Simulation summary

an O vacancy near the interface of Al2O3 on Ga-terminated GaAs(001), 0.1 Å into the amorphous Al2O3 from interface 1, the upper cation-terminated (001) face of GaAs against Al2O3 by HISS (remark: one site in one model; one charge is only metastable; the glass itself may hold the carrier; includes a wider rearrangement of the stack; the same calculation in HSE06 missed its lab check) -> defect transition level (0/-1) above E<sub>V</sub> of GaAs 2.53 eV, defect transition level (0/-2) above E<sub>V</sub> of GaAs 2.10 eV